DFT results

compound, symmetry, system, theory, remark, static permittivity, experimental value
alpha-cristobalite silicon(IV) oxide, #92, -, PBEsol, -, 4, "static permittivity 3.81 (cristobalite, ceramic, microwave frequency)"
Si2CO6, #5, -, PBEsol, -, 6, -
ordered Ta0.5Nb0.5N, #44, "(001)-plane biaxial strain: -3%, cell clamped out of plane", PBEsol, doubtful, 23, -
ordered Sc0.6Al0.2Ga0.2N, #44, -, PBEsol, doubtful, 86, -
SrAg2Te2, #164, -, PBEsol, doubtful, 15, -
NaMgYI6, P312, -, PBEsol, -, 9, -
ordered Ge0.5Si0.5O2, #109, -, r2SCAN, -, 12, -
LiScHf2O6, R3, -, PBEsol, -, 21, -